Formula	System	Method	Remark	Result
germanium selenide monolayer/nickel monoaluminide (110)	-	r2SCAN+rVV10	the sheet didn't stay whole	rigid work of separation 1.959 J m⁻²; interfacial spacing 2.435 Å; contact work function 4.900 eV; vacuum level shift on adding the 2D layer -0.104 eV
WSi2N4 monolayer/iridium(110)	-	r2SCAN+rVV10 with HSE06 band edges	this method failed a lab check: a barrier's change between two contacts, against spectra	Ec − EF at the interface 0.958 eV; EF − Ev at the interface 1.736 eV
magnesium replacing gallium at the TiN(111)-on-GaN(10-10) interface	3.03 × 10¹⁴ atoms per square centimeter	r²SCAN	a lone dopant may differ; an idealized interface; this method failed its lab check on Si and Ge	site energy when replacing gallium in the interior of GaN, with the main interface site taken as zero 1.74 eV; energy at the Ga site in the sixth atomic layer of GaN relative to the main interface site 1.56 eV; relative energy (substituting for Ga in atomic layer 3 of GaN, vs. main interface site) 0.98 eV; energy change on moving the impurity from the main interface site to the Ga site in the second atomic layer of GaN 0.49 eV; energy with respect to the main interfacial site when replacing gallium in the first atomic layer of GaN 0.00 eV; energy change on moving the impurity from the main interface site to the Ti site in the second atomic layer of TiN -0.05 eV
hexagonal Pm(0001)/monoclinic Ba2Bi2O5(100) stack	-	r2SCAN+rVV10	-	shortest distance across the interface 2.25 Å; interfacial dipole energy 0.17 eV
body-centered tetragonal indium(001)/cubic cadmium telluride (100) stack	-	r2SCAN+rVV10	this method failed a lab check: work of separation	W_sep 0.47 J m⁻²
crystalline molybdenum mononitride on amorphous zirconia	-	r²SCAN	a learned potential made the glass; this method failed its lab check	effective workfunction Φ_eff 4.374 eV
zirconium contact to germanium(111)	-	r2SCAN with HSE06 band edges	-	Ec − EF at the interface 0.49 eV; EF − Ev at the interface 0.17 eV
silver(001)/Al-terminated 211 MAX-type Ta2AlC(0001) stack	-	r2SCAN+rVV10	-	W_sep 2.59 J m⁻²; work of adhesion Wad (at most 2γ_metal) 2.59 J m⁻²; contact angle (CA) 0 degrees; interfacial separation 2.06 Å